Calculated properties

At the HISS level, CdPtIn (F-43m) shows a D(E) averaged from about 0.4 eV below to about 0.4 eV above E_F of 0.353 states/eV per atom.
At the r2SCAN level, ZrTi5O3 (P31m) shows a D(E) averaged from about 0.4 eV below to about 0.4 eV above E_F of 0.365 states/eV per atom, a frequency of the highest optical mode at Γ in the computed cell of 503.1 1/cm and a ΔE_mix vs. P-3m1 Ti2O and P-3m1 Zr2O of 43.82 meV atom⁻¹.
At the PBEsol+SOC level, Sc4NbV3Si4 (I-42m) shows a D(E) averaged from about 0.4 eV below to about 0.4 eV above E_F of 0.862 states/eV per atom.
According to PBEsol, Ta4Ni3 (P6/mmm) has a D(E) averaged from about 0.4 eV below to about 0.4 eV above E_F of 0.911 states/eV per atom, a G_H of 125.5 GPa, a polycrystalline Young's modulus (Hill) of 318.4 GPa, an elastic constant C11 of 425.2 GPa, an elastic constant C12 of 135.3 GPa and an elastic constant C13 of 121.7 GPa.
According to PBEsol, Ca3Pb6BiSb2 (C2/m) (on the lattice of Ca3In6BiSb2) has a D(E) averaged from about 0.4 eV below to about 0.4 eV above E_F of 0.474 states/eV per atom.
According to PBEsol+D3(BJ), SiGe2P3 (P-1) has a D(E) averaged from about 0.4 eV below to about 0.4 eV above E_F of 0.129 states/eV per atom and a ΔE_mix vs. R-3m SiP and R-3m GeP of 2.696 meV atom⁻¹.
According to WC, La5Ta2O12 (C2/m) (remark: doubtful: a missing or small moment may come from starting with too little spin, or none) has a D(E) averaged from about 0.4 eV below to about 0.4 eV above E_F of 0.100 states/eV per atom.
According to HSE06, Sr5CaAg4Hg2 (C2/m) has a D(E) averaged from about 0.4 eV below to about 0.4 eV above E_F of 0.675 states/eV per atom.
According to BLYP, NiS (Fm-3m) has a D(E) averaged from about 0.4 eV below to about 0.4 eV above E_F of 0.817 states/eV per atom and a frequency of the highest optical mode at Γ in the computed cell of 265.5 1/cm.
According to r2SCAN, Ta2Mn2Ir3Rh (Fmmm) (remark: doubtful: it relaxed to a cell whose proportions differ from the given one's by over 8%) has a D(E) averaged from about 0.4 eV below to about 0.4 eV above E_F of 0.538 states/eV per atom, a degree of spin polarisation around E_F of -30.42 %, a G_H of 103.7 GPa, a polycrystalline Young's modulus (Hill) of 271.8 GPa, a frequency of the highest optical mode at Γ in the computed cell of 245.5 1/cm and a largest local magnetic moment (spin contribution) of 3.745 μ_B.
According to HSE06, Si5GeP8 (R-3m) has a D(E) averaged from about 0.4 eV below to about 0.4 eV above E_F of 0.257 states/eV per atom, a G_H of 43.92 GPa, a polycrystalline Young's modulus (Hill) of 116.6 GPa, a frequency of the highest optical mode at Γ in the computed cell of 463.0 1/cm, a ΔE_mix vs. Fd-3m Ge3P4 and Fd-3m Si3P4 of 18.18 meV atom⁻¹ and a Hill-averaged Poisson ratio of 0.327.
According to r2SCAN+SOC, NiAs-type IrSn (P63/mmc) has a D(E) averaged from about 0.4 eV below to about 0.4 eV above E_F of 0.490 states/eV per atom.